r2SCAN run on Mg₃Si₄H₄Br₆ (P3̄m1, No. 164) finished: bulk modulus = 16 GPa